compound  case  method  remark  In 1s binding energy shift in the initial-state approximation, relative to the In mean in the pristine film [eV]  initial-state In 1s core-level shift (CLS) from the same atom's binding energy in the pristine structure [eV]
InGaZnO4 in the amorphous phase  In atom (bonded to 5 O; to 6 O without the defect; 3.60 Å from the defect) at an O vacancy (charge +2; the missing O was bonded to 2 In and 2 Zn; nearest metals Zn at 2.2 Å, In at 2.4 Å, In at 2.4 Å, Ga at 3.0 Å and Zn at 3.5 Å)  DFT-r2SCAN  not checked against measurements; a learned potential made the glass; includes a lasting rearrangement of the glass; without the cell's charged background, about 0.2 eV higher per unit of positive charge; with the core hole its sign may differ  0.19  0.06